First-principles data

1. monoclinic tritin tetroxide (space group No. 14), +1% uniaxial strain along [001]: r2SCAN+rVV10 longest distance from O to its first shell of neighbours 2.111 Å, mean transverse strain -0.392 %
2. Mo6PtAg (space group Pm-3): DFT-PBEsol lowest optical phonon at the zone centre (negative if imaginary) 98.09 cm⁻¹, electron-phonon coupling constant λ 0.743, electrons' mean free path at 300 K 2.676 nm
3. monoclinic In₆P₄SbAs (space group No. 8), -1.5% biaxial strain in the (010) plane: r2SCAN0 theoretical band gap 1.48 eV
4. β-Si3N4 (space group P63/m), +2.25% shear strain between [0001] and [11-20]: DFT-HSE06 theoretical smallest direct gap 6.025 eV, energy relative to the unstrained cell 1.781 meV/atom, shear stress 2.446 GPa; vs experiment: unstrained Si3N4 (c (cubic), Fd-3m): band gap 4.8 eV
5. rhombohedral SnPb₃S₃Se (space group No. 160): DFT-r2SCAN formation energy -0.61 eV/atom
6. BeHg3S2Se2 (space group Fmm2), -2% biaxial strain in the (001) plane: TM energy relative to the unstrained cell 3.193 meV/atom, mean in-plane stress, positive in tension -1.087 GPa
7. orthorhombic Zr₂Mo₂C₃Si (space group No. 44): DFT-HSE06 density of states within about 0.2 eV of the Fermi level 0.420 states/eV per atom
8. TiPtS2Te2 (space group P3m1): DFT-HSE06 (remark: doubtful: it includes the strain energy of another functional's geometry) formation energy -0.82 eV/atom